Cs2SiBrCl5 (I4mm, No. 107) | r2SCAN+rVV10 shifted to the HSE06 gap | long-wavelength refractive index 1.75 | ε∞ 3.06 | RI at 589 nm 1.77 | birefringence Δn at long wavelengths 0.018 | Δn at 589 nm 0.021 | Abbe number (νd) 43
LiO3 (Imm2, No. 44) | r2SCAN shifted to the HSE06 gap | long-wavelength refractive index 1.83 | ε∞ 3.33 | RI at 589 nm 1.94 | birefringence Δn at long wavelengths 0.544 | Δn at 589 nm 0.641 | Abbe number (νd) 7.2
IrRh2Sc3 (P-3m1, No. 164) | r2SCAN meta-GGA | volume-normalized absorption cross section of a small nanosphere in water (400–700 nm) 23 μm²/μm³ | volume-normalized absorption cross section of a small nanosphere in water (700–1350 nm) 4.7 μm²/μm³
Al2S3 (Cc, No. 9) | HSE06 hybrid DFT | computed band gap 3.99 eV; vs expt.: Al2S3 (α, P61): band gap 4.1 eV (300 K)